Calculated properties

- a-InGaZnO (In:Ga:Zn = 2:3:1), In atom (bonded to 5 O; 3.87 Å from the defect) at an O vacancy (charge +2; the missing O was bonded to 2 Ga and 1 Zn; nearest metals Ga at 1.7 Å, Ga at 2.3 Å, Zn at 2.5 Å, Ga at 3.4 Å and Zn at 3.7 Å): r2SCAN (remark: not checked against measurements; a learned potential made the glass; includes a lasting rearrangement of the glass; without the cell's charged background, about 0.2 eV higher per unit of positive charge; with the core hole its sign may differ) In 1s binding energy shift in the initial-state approximation, relative to the In mean in the pristine film 0.04 eV, defect-induced initial-state shift in the In 1s binding energy of the same atom 0.13 eV
- the reaction SiH3Cl* → SiH3* + Cl* on Si-terminated MnP-type RhSi(011) (axes b < a < c) precovered with 12.6 Si per nm², 1.58 nm² cell: harmonic transition-state theory on r2SCAN+rVV10//rev-vdW-DF2 (remark: the same calculation in rev-vdW-DF2 missed its lab check on clean surfaces' barriers; the search may have missed a lower arrangement of the layer) decadic logarithm of the forward rate coefficient in s⁻¹ at 200 °C 6.7, decadic logarithm of the forward rate coefficient in s⁻¹ at 300 °C 7.6, decadic logarithm of the forward rate coefficient in s⁻¹ at 400 °C 8.1, common logarithm of the reaction probability per molecule striking the surface from the gas at 300 °C -4.6
- beta-gallium sesquioxide, defect pair of carbon at the oxygen position and lithium at the gallium position, charge +1, spin 1/2, on the Ga site with 6 O at a mean 2.00 Å and the O site with 4 Ga at a mean 2.01 Å, about Cs symmetry, nucleus: Ga with 4 O at 1.82 to 1.90 Å, 2.94 Å from the atom with the most spin, mean of 2 alike: HSE06 (remark: this charge is never the stable one) C_Q(⁶⁹Ga) 17.0 MHz, asymmetry parameter η 0.53, Voronoi spin population of the atom 0.016 electrons, N_s↑ − N_s↓ in the atom's PAW sphere 0.007 electrons, integrated p spin density inside the atomic PAW sphere 0.009 electrons, atomic d spin population ρ_d (PAW sphere) 0.002 electrons
- α-cristobalite SiO2(101) slab with single (Q3) silanols at a coverage of 4.9 nm⁻², Al atom (in C4H10AlO3; bonded to O and C, and to 2 O of the surface) of the adsorbed product of the step O-AlEt2* + O3 → O-AlEt(OOOEt)* (earlier: AlEt3 monomer binds at O-H and loses Et as C2H6), coverage = 0.61/nm2: PBEsol ΔSCF on r2SCAN+rVV10 geometries (remark: not checked against measurements; the product may have lower forms) Al 2p3/2 core-level shift relative to Al bonded to 3 C in gas-phase AlEt3 0.40 eV
- complexation of aqueous [TeO(OH)2(H2O)2] by H4SiO4 to form [Te(H3SiO4)(OH)3(H2O)] with loss of H2O, ligand, in any protonation state: silicate: ωB97M-V/SMD//B3LYP-D4 with 12 explicit outer waters (remark: not checked against measurements, and ωB97M-V/SMD's mean absolute error on binding constants is 2.5 log units) base-10 logarithm of the equilibrium constant at 25 °C -0.9, ΔG°_rxn(25 °C) 4.9 kJ mol⁻¹
- a-InGaZnO (In:Ga:Zn = 1:2:1), O atom (neighbours Ga at 1.80 Å (which has 4 O), Ga at 1.89 Å (5 O), Ga at 1.97 Å (5 O)), quenched, defect-free, sample ID 8: HSE06 ΔSCF on r2SCAN geometries (remark: not checked against measurements; a learned potential made the glass) core-electron binding energy shift ΔCEBE of O 1s from the O mean in the defect-free film 0.22 eV
- Mn on Si sites of the (113) twin boundary in the C54 polymorph of TiSi2, 1.4 solutes/nm², a < b < c setting: LAK + Landauer transport (remark: the same calculation in r2SCAN missed its lab check on pure metals' clean boundaries; the solute changed the boundary's structure; may not be converged) change in specific resistance relative to the clean grain boundary 0.31 fΩ m², specific resistance 1.97 fΩ m², mean electron reflectivity 54.4 %, specific Landauer conductance (per unit area) 0.2755 ×10¹⁵ S/m²
- orthorhombic silicon carbodiimide nitride [Aea2], gold at the carbon position: HSE06 ZPL (h⁺ capture at q = -2) 3.24 eV, relaxation energy E_rel (hole capture, initial charge -2) 0.98 eV, average phonon energy ⟨ħω⟩ for hole trapping at a defect of charge -2 77 meV, ΔE_b (classical, nonradiative hole capture, q = -2) 1.30 eV, PL peak position for radiative hole capture by the -2 charge state 2.26 eV, emission linewidth at 300 K for hole capture by the -2 charge state 0.68 eV
- GaN(0001), with three Cl for every four top Ga atoms, reaction Ga* + Cl* + CH3SH(g) → Ga(SCH3)* + HCl(g) at a top Ga atom (originally bonded to 3 N and 2 Cl), 1.05 nm² cell: HSE06-D3(BJ)//r2SCAN+rVV10 (remark: not checked against measurements; the polar slab has an unscreened field) reaction energy of the ligand uptake step -0.19 eV
- monoclinic HfO2 [P21/c], Sn on Hf's site next to interstitial Cu, charge 0, spin 1/2, about C1 symmetry, nucleus: O with 1 Cu at 2.03 Å and 3 Hf at 2.12 to 2.18 Å, 2.58 Å from the atom with the most spin: HSE06 (remark: this charge is never the stable one) isotropic part of the ¹⁷O hyperfine tensor -104 MHz, anisotropic part b of the ¹⁷O hyperfine interaction (A∥ = a_iso + 2b) -13.0 MHz, quadrupolar coupling constant χ of oxygen-17 -2.33 MHz, asymmetry parameter η 0.51, Voronoi spin population of the atom 0.094 electrons, N_s↑ − N_s↓ in the atom's PAW sphere 0.012 electrons
- one Se atom on free-standing monolayer h-BN with a 21.8° tilt grain boundary of pentagons and heptagons containing B–B bonds, inequivalent top and bottom sides of the relaxed defect, top assigned to one of them by convention: transition-state theory on RPBE-D3(0) on r2SCAN+rVV10 geometries (remark: not checked against measurements; bonds of the sheet break open; the atom probably desorbs more easily than it passes; rough, by a factor of ten or more; no tunnelling) log10 of the barrier-crossing rate through the sheet in s⁻¹, guest landed from above, 25 °C -79.1, log10 of the barrier-crossing rate through the sheet in s⁻¹, guest landed from above, 400 °C -28.2
- a single S adatom on bare InAs(110): transition-state theory on PBEsol with r2SCAN+rVV10's prefactor (remark: the same calculation in r2SCAN+rVV10 missed its lab check on barriers) per-path rate constant for hopping in the lowest-barrier direction at 25 °C 1.5 s⁻¹, per-path rate constant for hopping in the lowest-barrier direction at 100 °C 530 s⁻¹, per-path rate constant for hopping in the lowest-barrier direction at 250 °C 440000 s⁻¹, per-path rate constant for hopping in the lowest-barrier direction at 400 °C 1.9e+07 s⁻¹